Simulation summary

Co3PtSc2 (P63/mmc, no. 194), neutral Sc monovacancy (VSc), supercell size: 36 atoms; DFT-PBEsol; mean radial displacement of the defect's first coordination shell (positive outward): -0.048 angstrom; displacement d_max of the most displaced host atom: 0.380 angstrom
strontium titanate(1 0 0) surface (P21/m, no. 11), 16.1 Å thick film; DFT-r2SCAN; E_surf: 1.01 J m-2
Ta6NbN7 (Amm2); vdW-DF; density of states N(E) averaged over approximately E_F ± 0.4 eV: 0.066 states/eV per atom
Y4ScSb5 (I4/m), (100) surface, 9.6 Å film; DFT-PBEsol; E_surf: 0.88 J m-2
h-ditungsten trinitride, 2D form, 2 monolayers; r2SCAN+D3(BJ); density of states N(E) averaged over approximately E_F ± 0.2 eV: 0.353 states/eV per atom
In4NiPd (Fmmm, no. 69), In-site Pb (PbIn), 1 out of 16; r2SCAN+SOC (remark: doubtful: it includes the strain energy of another functional's geometry); substitutional energy: 0.54 eV
La6Te3SeS2 (C2/m), (010) surface, 19.3 Å film; DFT-HSE06 (remark: doubtful: it includes the strain energy of another functional's geometry); E_surf: 0.92 J m-2
FePt4Zn (P4/mmm, no. 123); DFT-PBEsol; density of states N(E) averaged over approximately E_F ± 0.2 eV: 0.580 states/eV per atom; spin polarization near E_F: -14.57 %; largest atomic spin magnetic moment: 2.969 Bohr magnetons